Simulation summary

Within harmonic transition-state theory on optB88-vdW//rev-vdW-DF2, the reaction Ir(EtCp)(chd)* + O* → Ir(cyclo[CH2CHCHCHCHCH])(EtCp)* + OH* on Ir(100) (chd: 1,3-cyclohexadiene) (remark: the same calculation in rev-vdW-DF2 missed its lab check on barriers; an adsorbed state has a lower form, perhaps behind a barrier; a lower path, on which other bonds change too, may exist) is found to have a log10 of the forward rate constant in s⁻¹ (200 °C, per site at unit coverages) of 0.4, a log10 of the forward rate constant in s⁻¹ (300 °C, per site at unit coverages) of 2.5 and a log10 of the forward rate constant in s⁻¹ (400 °C, per site at unit coverages) of 4.0.

CH3CH2OH* → CH3CHOH* + H* on Ru(0001) precovered with 1.3 hfac nm⁻² (1.59 nm² cell, hfac: hexafluoroacetylacetonate) was studied in harmonic transition-state theory on optB88-vdW//rev-vdW-DF2 (remark: the same calculation in rev-vdW-DF2 missed its lab check on clean surfaces' barriers), where its log10 of the forward rate constant in s⁻¹ (200 °C) equals 3.2, its log10 of the forward rate constant in s⁻¹ (300 °C) equals 4.8, its log10 of the forward rate constant in s⁻¹ (400 °C) equals 6.0 and its log10 of the backward rate constant in s⁻¹ (300 °C, per site at unit coverages) equals 6.0.

the surface reaction (CH3)3CNH2(ads) → CH3C(CH2)(CH3)NH2(ads) + H(ads) on Rh(111) precovered with 1.9 ethylcyclopentadienyl groups per nm² (in-plane cell area 1.57 nm²) was studied in harmonic transition-state theory on rev-vdW-DF2 (remark: this method missed its lab check on clean surfaces' barriers; may be too fast, as any rise to the separated fragments isn't counted), where its log10 of the forward rate constant in s⁻¹ (200 °C) equals 4.6, its log10 of the forward rate constant in s⁻¹ (300 °C) equals 5.9 and its log10 of the forward rate constant in s⁻¹ (400 °C) equals 6.9.